DFT results

| formula | space group | system | functional | remark | result |
|---|---|---|---|---|---|
| YLuO3 | P3m1 | (0001) biaxial strain, ε = +2.4% | DFT-PBE | - | energy relative to the unstrained cell 12.91 meV/atom; mean in-plane stress, positive in tension 6.408 GPa |
| Pb2GaSbO6 | P4/mmm | (100) biaxial strain, ε = +1% | PET-OMAD-S (machine-learned potential) | - | energy relative to the unstrained cell 2.216 meV/atom; mean in-plane stress, positive in tension 2.752 GPa |
| ordered InGa0.5Al0.5O3 | P-6m2 | (11-20) biaxial strain, ε = +1% | DFT (LDA) | - | energy relative to the unstrained cell 2.068 meV/atom; mean in-plane stress, positive in tension 2.992 GPa |
| ordered WGe0.8Si1.2 | Cm | (001) biaxial strain, ε = +1% | MACE-MPA-0 (machine-learned potential) | - | energy relative to the unstrained cell 4.480 meV/atom; mean in-plane stress, positive in tension 4.947 GPa |
| ordered Ge0.5Si0.5O2 | C222_1 | +1% [001] uniaxial strain | PET-OMat-S (machine-learned potential) | - | energy relative to the unstrained cell 0.178 meV/atom; uniaxial stress, positive in tension 0.402 GPa |
| tantalum(V) oxide (Ta2O5) | Pbam | (001) biaxial strain, ε = -1% | SevenNet-l3i5 (machine-learned potential) | - | energy relative to the unstrained cell 0.060 meV/atom; mean in-plane stress, positive in tension -0.058 GPa |
| Ti5C2N3 | I4/mmm | +0.5% biaxial strain in the (110) plane | PET-MAD-S 1.6 (machine-learned potential) | - | energy relative to the unstrained cell 0.900 meV/atom; mean in-plane stress, positive in tension 2.926 GPa |
| ordered In0.5Ga1.5O3 | R3 | (0001) biaxial strain, ε = -1.5% | CHGNet 0.3.0 (machine-learned potential) | - | energy relative to the unstrained cell 5.267 meV/atom; mean in-plane stress, positive in tension -5.358 GPa |
| W2Re | Fmmm | (001) in-plane biaxial strain of +2%, no out-of-plane cell relaxation | SevenNet-l3i5 (machine-learned potential) | - | energy relative to the unstrained cell 27.51 meV/atom; mean in-plane stress, positive in tension 13.12 GPa |
| NbRuCuAl | Pmmm | (001) biaxial strain, ε = +1.6% | MACE-MPA-0 (machine-learned potential) | doubtful: it relaxed to a cell whose proportions differ from the given one's by over 8% | energy relative to the unstrained cell 8.805 meV/atom; mean in-plane stress, positive in tension 5.759 GPa |
| HfTeF2 | P4/mmm | +2% biaxial strain in the (001) plane, other dimensions held | TPSS | - | energy relative to the unstrained cell 10.55 meV/atom; mean in-plane stress, positive in tension 4.003 GPa |
| Pb3Ge3WO12 | R3 | (0001) biaxial strain, ε = +1% | DFT-PBEsol | - | energy relative to the unstrained cell 0.363 meV/atom; mean in-plane stress, positive in tension 0.479 GPa |
| stannite Cu2ZnGeSe4 | I-42m | +3% biaxial strain in the (001) plane | MACE-MPA-0 (machine-learned potential) | - | energy relative to the unstrained cell 7.808 meV/atom; mean in-plane stress, positive in tension 1.783 GPa |
| CdPTe3 | R-3 | +3.6% shear strain between [1-100] and [11-20] | rev-vdW-DF2 | - | energy relative to the unstrained cell 2.394 meV/atom; shear stress 0.708 GPa |
| antifluorite rubidium sulphide | - | (001) biaxial strain, ε = -3% | DFT (LDA) | - | energy relative to the unstrained cell 7.645 meV/atom; mean in-plane stress, positive in tension -1.137 GPa |
| BaNi2P2 | I4/mmm | (001) biaxial strain, ε = +2% | PET-OMat-S (machine-learned potential) | - | energy relative to the unstrained cell 4.387 meV/atom; mean in-plane stress, positive in tension 1.682 GPa |
| K3W4O12 | Im-3m | -2% [001] uniaxial strain | PET-MAD-S 1.6 (machine-learned potential) | - | energy relative to the unstrained cell 6.332 meV/atom; uniaxial stress, positive in tension -8.415 GPa |
| ordered Si0.5Ge0.5 | P2_1/m | (001) in-plane biaxial strain of +2.4%, no out-of-plane cell relaxation | Tersoff (force field) | - | energy relative to the unstrained cell 15.44 meV/atom; mean in-plane stress, positive in tension 4.602 GPa |
| PdSeS | Pca2_1 | (001) biaxial strain, ε = +2% | rev-vdW-DF2 | - | energy relative to the unstrained cell 6.266 meV/atom; mean in-plane stress, positive in tension 2.169 GPa |
| InAl5N6 | Cm | (100) biaxial strain, ε = +1.2% | CHGNet 0.3.0 (machine-learned potential) | - | energy relative to the unstrained cell 2.433 meV/atom; mean in-plane stress, positive in tension 2.863 GPa |
| Ge3Si | P-4m2 | +0.75% uniaxial strain along [100] | Tersoff (force field) | - | energy relative to the unstrained cell 0.554 meV/atom; uniaxial stress, positive in tension 1.083 GPa |
| alpha-V2O5 | Pmmn | -2.4% biaxial strain in the (001) plane | MACE-MPA-0+D3(BJ) (machine-learned potential) | - | energy relative to the unstrained cell 10.31 meV/atom; mean in-plane stress, positive in tension -5.029 GPa |
| zinc-blende GaSb | F-43m | -1% biaxial strain in the (001) plane | DFT-PBEsol | - | energy relative to the unstrained cell 1.749 meV/atom; mean in-plane stress, positive in tension -0.895 GPa |
| ordered ZnGe0.5Si0.5N2 | P2_1 | (001) biaxial strain, ε = +1.5% | DFT-PBEsol | - | energy relative to the unstrained cell 5.660 meV/atom; mean in-plane stress, positive in tension 5.652 GPa |
| orthorhombic lanthanum vanadium trioxide | - | (001) biaxial strain, ε = -0.5% | SevenNet-0 (machine-learned potential) | - | energy relative to the unstrained cell 0.315 meV/atom; mean in-plane stress, positive in tension -0.762 GPa |
| wurtzite GaN | P63mc | -1.5% uniaxial strain along [0001] | Tersoff (force field) | - | energy relative to the unstrained cell 2.582 meV/atom; uniaxial stress, positive in tension -4.814 GPa |
| rhombohedral elemental antimony | R-3m | [0001]–[1-100] shear strain: +2.25% | DFT-r2SCAN | - | energy relative to the unstrained cell 1.486 meV/atom; shear stress 0.653 GPa |
| zinc-blende CuCl | F-43m | +2% uniaxial strain along [001], other dimensions held | GFN1-xTB (tight binding) | - | energy relative to the unstrained cell 1.790 meV/atom; uniaxial stress, positive in tension 1.359 GPa |
| cubic aluminum trifluoride | - | (001) biaxial strain, ε = -2% | r2SCAN+D3(BJ) | - | energy relative to the unstrained cell 12.68 meV/atom; mean in-plane stress, positive in tension -7.599 GPa |
| sodium tetrafluoroscandate (NaScF4) | P-6 | (11-20) biaxial strain, ε = +1% | DFT-r2SCAN | - | energy relative to the unstrained cell 0.889 meV/atom; mean in-plane stress, positive in tension 1.641 GPa |
| hexagonal close-packed zinc metal | - | -2% [0001] uniaxial strain | DFT-PBEsol | doubtful | energy relative to the unstrained cell 2.682 meV/atom |
| Sr2HfRuO6 | P4/mbm | (001) biaxial strain, ε = +2% | PET-MAD-S 1.6 (machine-learned potential) | - | energy relative to the unstrained cell 10.39 meV/atom; mean in-plane stress, positive in tension 6.289 GPa |